Task: estimate the r²SCAN result for alpha-PbO2-type magnesium fluoride.
Answer: energy above hull 7 meV/atom, cohesive energy 4.98 eV/atom and density 3.22 g/cm³
As measured, MgF2 (P42/mnm) has a cohesive energy of 336.82 kcal/mol (single crystal, atomization enthalpy at 298.15 K). As measured, MgF2 (sellaite, rutile type, P42/mnm) has a density of 3.177 g/cm³ (291 K, X-ray diffraction).